DFT results

[HSE06+D3] germanium tetrafluoride (GeF₄) in I4̄3m, No. 217, at 1 GPa (remark: without LO-TO splitting): maximum zone-center phonon frequency (no LO-TO splitting) = 759 cm⁻¹
[r2SCAN] Ba₂ZnO₃ (barium zinc oxide) in Pnma, No. 62, on the lattice of Sr2ZnO3 (remark: without LO-TO splitting): maximum zone-center phonon frequency (no LO-TO splitting) = 567 cm⁻¹
[MACE-MPA-0 (machine-learned potential)] Sr₂Fe₂OS₂Cl₂ in I4/mmm, No. 139, +1% uniaxial strain along [001] (remark: without LO-TO splitting): maximum zone-center phonon frequency (no LO-TO splitting) = 287 cm⁻¹
[WC] hexagonal magnesium diboride, +4.5% shear strain between [1-100] and [11-20] (remark: without LO-TO splitting): maximum zone-center phonon frequency (no LO-TO splitting) = 679 cm⁻¹